Computed values

| compound | symmetry | system | functional | computed band gap [eV] |
|---|---|---|---|---|
| Ti4C2SbTe | P-6m2 | in the Hf4C2SbTe lattice | DFT-HSE06 | 0.00 |